| Crystal | System | Theory | Distance from the central Li to the ligand O atom [Å] | Distance from the central Li to the ligand N atom [Å] | q(Li) of the central atom, IAO [e] | q_Bader(Li), central atom [e] |
|---|---|---|---|---|---|---|
| gaseous Li(dmamp) | dmamp: 1-dimethylamino-2-methyl-2-propoxo | PBE0-D3(BJ) | 1.688 | 2.018 | 0.87 | 0.90 |